First-principles data

At the DFT-LDA level, Ge2ZnO2Cl2 (space group C2/m) shows a harmonic mean of the directional hole effective masses of 1.711 m_0.

According to r2SCAN meta-GGA, BaCaY4O8 (space group F-43m) has a harmonic mean of the directional hole effective masses of 1.810 m_0, a shear modulus (VRH average) of 39.57 GPa, a modulus of elasticity (Hill average) of 106.5 GPa, an elastic modulus C11 of 151.1 GPa and an elastic modulus C12 of 97.36 GPa.